DFT results

elementary step N2O* → NO* + N* on O-covered Mo(110) with 10.7 preadsorbed O atoms per nm², cell cross-section 1.12 nm^2 by optB88-vdW//rev-vdW-DF2 (remark: not checked against measurements; the layer rearranges into a higher form than its reference, and a lower one may exist; an adsorbed state may be short-lived; it may split as it lands; the layer has a lower arrangement that the search missed) => ΔEr (each adsorbed species calculated separately) -2.29 eV
amorphous InGaZnO4, reaction Zn-O + HBr → Zn-Br + H-O of one molecule with one Zn-O bond, at one 1.97 Å bond picked as typical, with the attacked Zn bonded to 4 O, and the leaving O to 1 Zn, 1 Ga and 2 In at angles of 104°, 106° and 112° to the bond by PBE0-D3(BJ) on r2SCAN+rVV10 geometries (remark: the same calculation in r2SCAN+rVV10 missed its lab check on reaction energies; a learned potential made the glass; other bonds change too; the search is unsure in glasses with a metal; the molecule falls apart with no barrier; includes a lasting rearrangement of the glass) => energy change on reaction, starting from the free gas and the gas-free glass (negative when favoured) 0.85 eV
AlN (0001) growth surface, 2×2, with N adatoms and H surface coverage, reaction GeH4(g) + H* → GeH3* + H2(g) (exchange with a surface group; the molecule's H atom bonds to the surface group's H atom, and the rest of the molecule stays on the surface) at a surface N adatom, periodic surface cell, 1.00 nm² by RPBE//r2SCAN+rVV10 (remark: not checked against measurements; the product isn't quite the equation's) => reaction energy ΔE, separated reactants → adsorbed products (before desorption) 2.49 eV
the reaction CCCHCHO* → CHCHCC* + O* on Rh(100) by rev-vdW-DF2 (remark: not checked against measurements) => ΔEr (each adsorbed species calculated separately) -0.15 eV